Calculated properties

crystal & space group & case & functional & defect formation enthalpy at mid-gap E$_F$ under the growth conditions most favourable to the defect [eV] \\
\hline
orthorhombic GaBe$_2$CuTe$_4$ & Pmn2$_1$ & H$_\text{i}$ & the study of a defect (r2SCAN+rVV10, against HSE06's band edges) & 1.80 \\
Cd2ZnSe3 & Cc & As on Se's site & the study of a defect (r2SCAN, against HSE06's band edges, with one trapped carrier's self-interaction removed) & 0.92 \\
trigonal AlBe$_3$AsTe$_3$ & P3m1 & H$_\text{i}$ & the study of a defect (r2SCAN+rVV10, against HSE06's band edges) & 1.39 \\
TaOI3 & C2/m & Zr on Ta's site & the study of a defect (r2SCAN+rVV10, against HSE06's band edges) & 0.91 \\